Calculated properties

a Ga dangling bond (backed by two As and one O) with Si in place of the Ga near the interface of Al2O3 on cation-terminated In0.5Ga0.5As(001), 0.4 Å into the In0.5Ga0.5As from interface 1, the upper cation-terminated (001) face of In0.5Ga0.5As against Al2O3 by HSE06 hybrid DFT (remark: one site in one model; shallow levels aren't counted; the defect moves or rebonds away from this site) -> thermodynamically stable charge state for EF at the In₀.₅Ga₀.₅As valence band maximum 2 e, stable charge state at the CBM of In₀.₅Ga₀.₅As 0.00 e